Calculated properties

formula; space group; functional; bulk modulus [GPa]
Ta6GaPt; Pm-3; PET-OMAD-S (machine-learned potential); 199